Computed values

According to r2SCAN+rVV10, a neutral oxygen vacancy in KBa4O5 (Immm, No. 71) has a change of the net moment by a vacancy of -2.18 μB.
According to r2SCAN, Ba2As2Se5 (P2_1, No. 4) has a formation energy of -1.2 eV/atom.
According to r2SCAN, defect chalcopyrite HgIn2Te4 (I-4) has a density of 6.15 g/cm³, an energy above competing phases of -16 meV/atom and a cohesive energy of 2.46 eV/atom. As measured, it has a density of 6.3 g/cm³ (defect chalcopyrite, structure assignment uncertain).
At the r2SCAN+U level, PbVO(P2O7) (P2_12_12_1, No. 19) shows a bulk modulus of 76 GPa.
At the r2SCAN level, the (0001) facet of Li2Mg2Cu (R-3m, No. 166) shows a work function of 2.5 eV.
At the r2SCAN+rVV10 level, YSeI (Pmmn, No. 59) shows a density of 4.65 g/cm³, an energy above competing phases of -10 meV/atom and a cohesive energy of 4.78 eV/atom.
According to the study of adsorption in HSE06+D4 (starting from r2SCAN's structures), the (112) facet of PrNi2Si2 (I4/mmm, No. 139) has an adsorption energy of H by HSE06+D4 of -0.646 eV.
According to r2SCAN, a dilute F solute in HfNb5C6 (C2/m) has a heat of solution of F on C's site of -2.92 eV, a heat of solution of F on C's site at saturation of 1.61 eV and a change of volume by one atom of F on C's site of 5.1 Å³.